Simulation summary

HSE06 gives an arsenic-on-oxygen substitution in monoclinic HfO2 (on the O site with 4 Hf neighbours at a mean 2.20 Å, net spin 0 μB at charge +5 and 1 μB at charge +4, in a metastable form at charge +5) (remark: it has rearranged away from the named sites; one charge is never the lowest (negative U); an unsure charge correction; other motions may carry the capture; such barriers missed their lab check, and real ones can be far lower) an activation barrier for capture of an electron at charge +5, Marcus model of 0.44 eV.

LAK + defect scattering theory predicts that a germanium-on-molybdenum substitution in MoSi2 [#139] (remark: not checked against measurements; only the initial slope, as a whole at.% may add far less; may not be converged with the cell's size) has an orientationally averaged specific residual resistivity (dilute limit) of 383 μΩ cm per at.%.

HSE06 on r2SCAN geometries gives Lomer edge dislocation with an Cu interstitial in Si [#227] (Burgers vector 1/2⟨110⟩, line along ⟨110⟩, glide plane (001), core structure: 5/7 ring, one defect per 15.4 Å of line) (remark: not checked against measurements; the crystal between the cell's cores is strongly sheared) a stable q (core site, EF − EV = Eg/2) of 1 e, a most stable charge state in the bulk with the Fermi level at mid-gap of 1 e, a Fermi level above the bulk VBM at which the defect at the core changes between charge states +1 and 0 of 0.73 eV, a Fermi level above the bulk VBM at which the defect at the core changes between charge states 0 and -1 of 0.87 eV and a (+1/0) transition level above the bulk valence band maximum for the defect in bulk material of 1.05 eV.

PBEsol gives the A step, running along a close-packed direction and exposing a square microfacet, on N-terminated (111) terraces of TiN [#225] (unreconstructed, one layer high, from the vicinal (335) surface with terraces 9.5 Å wide, second lowest-energy edge termination in PBEsol at midway chemical potentials, whose least coordinated atom is Ti with 3 neighbours, with 1.3 fewer N atoms per period than the crystal and its terraces would have) (remark: such dipoles came out smaller than the few measured ones) a dipole moment per step-edge period μ_step (positive for a work function decrease) of 1.999 D.

transition-state theory on optB88-vdW//r2SCAN+rVV10 (no better than guessing on published processes) predicts that the initial uptake of bis(tert-butylimido)bis(dimethylamido)molybdenum after the inhibitor butanal (100 Pa; a full layer wherever it stays) on bare TiN(100) against amorphous Al2O3 terminated by 7.2 OH per nm² (precursor at 10 Pa) (remark: r2SCAN+rVV10 missed its lab check on sticking probabilities; first steps on ideal surfaces, not a film's selectivity; one patch of a glass that a learned potential made; the slab has a lower form; this approach missed its lab check on selectivity; uptake on Al2O3 is rough; uptake on TiN(100) is rough) has a log10 of the uptake rate ratio, TiN(100) versus Al2O3, 150 °C of -54.9, a log10 of the uptake rate ratio, TiN(100) versus Al2O3, 250 °C of -46.5 and a log10 of the uptake rate ratio, TiN(100) versus Al2O3, 350 °C of -40.7.

transition-state theory on rev-vdW-DF2//r2SCAN+rVV10 gives RuO4 adsorbed on clean Cu(111) (0.88 nm² cell) (remark: this method missed its lab check on desorption) an Arrhenius Ea for molecular desorption at 250 °C of 2.51 eV, a log10 of the molecular desorption rate constant in s⁻¹ at 150 °C of -13.1, a log10 of the molecular desorption rate constant in s⁻¹ at 250 °C of -7.3, a log10 of the molecular desorption rate constant in s⁻¹ at 350 °C of -3.5 and a log10 of the molecular desorption rate constant in s⁻¹ at 450 °C of -0.7.

r2SCAN on r2SCAN+rVV10 geometries predicts that a C atom (in C3H9Si; bonded to 3 H and Si) of the adsorbed product of the step SiMe3(NMe2) → SiMe3* + NMe2* on bare Mo(110) (coverage 0.89 per nm²) (remark: the product may have lower forms) has a Bader charge on C in the ground state of -0.72 e, a QTAIM charge of C in the presence of the core hole, including the hole's charge of -1.39 e and a ΔN_Bader of the adsorbate (core-hole state minus ground state, overestimates charge transfer) of 0.61.

harmonic transition-state theory on rev-vdW-DF2 gives formation of cyclo[C(CHCH3)CHCH(O)CHCH]* and H* from cyclo[C(CH2CH3)CHCH(O)CHCH]* on the Ru(10-11) facet (remark: this method missed its lab check on barriers) a base-10 logarithm of the forward reaction rate constant in s⁻¹ at 200 °C of 12.8, a base-10 logarithm of the forward reaction rate constant in s⁻¹ at 300 °C of 12.8, a base-10 logarithm of the forward reaction rate constant in s⁻¹ at 400 °C of 12.8 and a log10 of the reverse rate coefficient in s⁻¹ per surface site at 300 °C, for unit coverages of the reacting species of 6.8.

r2SCAN gives Ga-doped antipolar orthorhombic Pbca ZrO2 with 6.25% Ga on the cation sites and 1.56% charge-compensating O vacancies on the O sites (stress-free, one quasi-random Zr30Ga2O63 cell) (remark: not checked against measurements) a total energy relative to the ferroelectric orthorhombic phase (Pca21) of 9.0 meV per formula unit.

PBE0-D3(BJ)//ωB97X-D3(BJ) gives the gas-phase dissociative electron attachment e⁻ + WCl5(OEt) → WCl5⁻ + OEt (remark: not checked against measurements; a structure keeps a stray imaginary mode) an Eth (thermochemical, 0 K) of -0.58 eV.

r2SCAN predicts that an O atom (bonded to 3 In and 1 Zn; 2.57 Å from the defect) at interstitial H (charge -1; as H on metal; nearest metals Ga at 1.5 Å, Zn at 2.5 Å, In at 2.6 Å, Zn at 2.9 Å and In at 3.3 Å) in a-InGaZnO4 (cooling rate 270 K/ps) (remark: not checked against measurements; a learned potential made the glass; usually not the lowest form at this charge; without the cell's charged background, about 0.2 eV higher per unit of positive charge; with the core hole its sign may differ) has a ΔEB(O 1s, initial state) with respect to the pristine-film O average of -0.33 eV and an initial-state O 1s core-level shift (CLS) from the same atom's binding energy in the pristine structure of -0.02 eV.

r2SCAN gives an O atom (bonded to 4 In at 2.01 to 2.42 Å) in In2O3 in the amorphous phase (defect-free, quenched sample 4) (remark: such values missed their lab check; a learned potential made the glass) a C_Q(¹⁷O) of 2.33 MHz and a quadrupolar asymmetry parameter ηQ of 0.79.

LAK on r2SCAN geometries predicts that Si3Ge in the P-4m2 structure with 0.694% substitution of Si by As (2.5×10²⁰ cm⁻³) (ordered alloy, periodic array of neutral dopants, site beside 2 Si and 2 Ge, at the undoped r2SCAN lattice, site symmetry mm2, no spin-orbit coupling) (remark: the same calculation in HSE06 missed its lab check; another form is close in energy, and other methods may prefer it) has a computed change in Eg on adding as many electrons to the undoped host in jellium of 0.002 eV.

HSE06 + one-dimensional multiphonon theory gives a germanium-on-zirconium substitution in baddeleyite (ZrO2) (net spin 1 μB at charge +1 and 0 μB at charge 0) (remark: the host also self-traps holes; from an extrapolated curve; such values missed their lab check badly, and real capture can be far faster) a direct multiphonon-emission cross section for valence-band hole capture at 300 K, q = 0 of 1.4e-16 cm², a direct multiphonon-emission cross section for valence-band hole capture at 150 K, q = 0 of 1.5e-16 cm², a direct multiphonon-emission cross section for valence-band hole capture at 450 K, q = 0 of 1.3e-16 cm², a direct multiphonon hole capture coefficient at 300 K for the defect in charge state 0 of 8.9e-10 cm³/s and an Ea(σp) near 300 K, q = 0 before capture of 0.00 eV.

r2SCAN molecular dynamics gives the recoil ejection of O from the surface of F/SiO2(101) (α-cristobalite, F coverage 4.9 nm⁻²) (kick 50° from the outward normal at a random open azimuth to the O atom, which has 2 O-Si bonds to the surface and lies 1.42 Å below the highest atom, 1.63 nm² cell at 0 K, one trajectory after a recoil of 14.05 eV) an upward displacement of the O atom at 6.75 fs of 0.54 Å, an upward displacement of the O atom at 14.6 fs of 1.04 Å, an upward displacement of the O atom at 27.37 fs of 1.54 Å, an upward displacement of the O atom at 48.18 fs of 2.02 Å, an upward displacement of the O atom at 79.83 fs of 2.51 Å and an upward displacement of the O atom at 109.83 fs of 3.01 Å.

PBEsol on rescaled r2SCAN geometries gives a freestanding 1.1 nm (111) film of Rh [#225] (5 atomic layers, with 8 O atoms/nm² adsorbed in an ordered layer on the top face) (remark: not checked against measurements) an E_ads per O atom (vs. ½ O2, negative = exothermic, ZPE excluded) of -2.10 eV.

r2SCAN gives a freestanding 0.21 nm (110) film of IrAl [#221] (1 atomic layer, 300 K, current along [001]) (remark: not checked against measurements; magnetic here, unlike the bulk, perhaps spuriously) a ballistic conductance divided by width (Gb/W) of 3.93 G₀/nm, an area-normalized ballistic conductance of 1.44 ×10¹⁵ S/m², a ballistic conductance per unit area relative to bulk of 4.46, a fraction of bulk conductivity at the same constant scattering time of 2.83 and a G↑/(G↑ + G↓) in the ballistic limit (↑ = majority spin) of 25 %.

PBE0-D3(BJ) predicts that the gas-phase reaction In(nPr)Cl2 → InHCl2 + propene has an imaginary frequency of the transition state (absolute value) of 947 cm⁻¹, a C-H distance of the breaking bond at the TS of 1.699 Å, an In-C distance of the breaking bond at the TS of 2.262 Å and a RTS(In-H) for bond formation of 1.859 Å.

ωB97M-V//ωB97X-D3(BJ) predicts that the gas-phase unimolecular decomposition of the CuBr2 cation to CuBr + Br⁺ (remark: not checked against measurements; the double hybrid and the other functionals disagree; a ground state's spin is unsure) has a reaction energy for dissociation at 0 K of 3.69 eV.

transition-state theory on r2SCAN+rVV10 gives 1,2-ethanedithiol adsorbed on amorphous Si3N4 surface with 4.3 NH2 nm⁻² and 4.3 NH nm⁻² (1.16 nm² cell) (remark: not checked against measurements; one patch of a glass that a learned potential made; the slab has a lower form) an Arrhenius Ea for molecular desorption at 250 °C of 0.69 eV, a log10 of the pre-exponential for desorption of the adsorbed molecule without reaction, in s⁻¹, at 250 °C of 16.5, a log10 of the molecular desorption rate constant in s⁻¹ at 150 °C of 8.2, a log10 of the molecular desorption rate constant in s⁻¹ at 250 °C of 9.8, a log10 of the molecular desorption rate constant in s⁻¹ at 350 °C of 10.9 and a log10 of the molecular desorption rate constant in s⁻¹ at 450 °C of 11.6.

ωB97M-V//r2SCAN+rVV10 gives NH2 on clean Ge(100)-p(2×2) with buckled dimers (coverage 0.78 per nm², intact) (remark: the same calculation in r2SCAN+rVV10 missed its lab check) an Ead (negative values indicate attraction to the surface) of -2.86 eV.

transition-state theory on ωB97M-V//PBE0-D3(BJ) gives the gas-phase reaction Si(OEt)4 + H2S → Si(OEt)3(SH) + EtOH (remark: not checked against measurements; the barrier from the reactants' complex may be much higher) a decadic logarithm of the rate per molecule (s⁻¹) at T = 200 °C with 100 Pa of the co-reactant of -12.1, a decadic logarithm of the rate per molecule (s⁻¹) at T = 300 °C with 100 Pa of the co-reactant of -9.7 and a decadic logarithm of the rate per molecule (s⁻¹) at T = 400 °C with 100 Pa of the co-reactant of -8.0.

ωB97M-V/SMD//B3LYP-D4 predicts that the aqueous cleavage of the Si-N bond of Si(NHSiH3)2(OH)-NHSiH3 (a cluster model of silicon nitride) by HF with H3O⁺ (3 further explicit waters, etchant at 1 mol/L, its parts already together, associative path) (remark: this method missed its lab check; ωB97M-V's Si-N barriers are far below those from measured etch rates) has a Gibbs free energy barrier at 25 °C (largest rise from the reactants or any preceding minimum) of 28.3 kJ/mol and a common logarithm of the transition-state theory (TST) rate per bond per second with 1 molar pre-associated etchant at 25 °C of 7.8.

optB88-vdW//rev-vdW-DF2 predicts that SiIN(C(CH3)(NCH(CH3)2))(CH(CH3)2)* → iPr-amd* + SiI* on the Ni-terminated δ-Ni2Si(100) surface (axes b < a < c) (iPr-amd: N,N'-diisopropylacetamidinate) (remark: not checked against measurements; a bond is so stretched that an adsorbate may be little more than its pieces) has a reaction energy with each species adsorbed separately of 0.05 eV.

r2SCAN predicts that an In atom (bonded to 5 O; 3.63 Å from the defect) at an O vacancy holding two H (charge 0; as two H on metals; the missing O was bonded to 1 In, 2 Ga and 1 Zn; nearest metals Ga at 1.8 Å, Ga at 2.1 Å, In at 2.1 Å, Zn at 2.6 Å and Zn at 3.6 Å) in amorphous In-Ga-Zn oxide (In:Ga:Zn = 1:2:1) (remark: not checked against measurements; a learned potential made the glass; with the core hole its sign may differ) has a ΔEB(In 1s, initial state) with respect to the pristine-film In average of 0.30 eV and an initial-state In 1s core-level shift (CLS) from the same atom's binding energy in the pristine structure of 0.01 eV.

harmonic transition-state theory on r2SCAN+rVV10//rev-vdW-DF2 predicts that the dissociation of adsorbed AlH2(Me-amd) into adsorbed AlH2 and adsorbed Me-amd on Al/Ni-terminated NiAl(110) (Me-amd: N,N'-dimethylacetamidinate) (remark: the same calculation in rev-vdW-DF2 missed its lab check on barriers) has a base-10 logarithm of the forward reaction rate constant in s⁻¹ at 200 °C of 2.0, a base-10 logarithm of the forward reaction rate constant in s⁻¹ at 300 °C of 3.4, a base-10 logarithm of the forward reaction rate constant in s⁻¹ at 400 °C of 4.4, a log10 of the reverse rate coefficient in s⁻¹ per surface site at 300 °C, for unit coverages of the reacting species of 11.4 and a log10 of the reaction probability per gas-surface collision at 300 °C of 0.0.

ωB97M-V//ωB97X-D3(BJ) gives the gas-phase dissociation GeH2MeCl⁺ → GeH2Cl + CH3⁺ (remark: not checked against measurements) a reaction energy for dissociation at 0 K of 2.90 eV.

r2SCAN+rVV10 gives the band of the antisymmetric N-H stretch of hydrogen-bonded NH2 bonded to Al (one mode per cell) at the reacting site after the step N-H* + Hf(NMe2)4 → N-Hf(NMe2)3* + HNMe2 on saturated AlN(10-10) with one Al–NH2 bond per topmost Al and one N–H bond per topmost N (0.9 nm² cell) (remark: the product may have lower forms) a mean internuclear distance r of the bonds taking part in the stretch of 1.014 Å.

ωB97M-V//ωB97X-D3(BJ) predicts that the gas-phase dissociation Si(nBu)F2 → SiF2 + nBu (remark: not checked against measurements) has an energy required to break the bond at T = 0 K of 1.49 eV.

rev-vdW-DF2 gives cyclic C(CH2CH3)CH2CH2CH2CH2 adsorbed on Si-terminated NiSi2(111) (remark: this method missed its lab check) a ΔEf [CH4(g)/H2(g) reference] of 4.14 eV.

scalar-relativistic ωB97M-V gives a neutral Fe atom interacting with a neutral Tc atom in vacuum (lowest electronic state found, relative to the separate atoms) (remark: not checked against measurements) a two-body interaction energy at 2 Å separation of -0.279 eV.

HSE06 band edges on the r2SCAN+rVV10 line-up gives a short-circuited Pt(111)/wurtzite Al0.67Sc0.33N(0001)/Pt(111) capacitor (8 cation planes thick, ordered alloy with zigzag chains of the rarer cation, at +2% biaxial strain, fcc Pt strained to fit the film, abrupt single-domain model) (remark: this method missed its lab check) an electron Schottky barrier height with polarization pointing away from the interface of 1.93 eV, a φBn at the interface where P points from the film into the electrode of 2.03 eV, a hole injection barrier at the electrode from which the polarization points away of 1.72 eV and a hole barrier height for polarization directed toward the interface of 1.61 eV.